When Bi$_3$PTe$_2$Br$_2$ [#160] is calculated with rev-vdW-DF2, the magnetic moment per atom is 0.00 Bohr magnetons per atom.